Calculated properties

DFT (LDA) gives PbHfCSn (Pmm2) (with the lattice vectors of PbVCSn) an electronic DOS in a window of about ±0.2 eV centered on the Fermi energy of 0.504 states/eV per atom.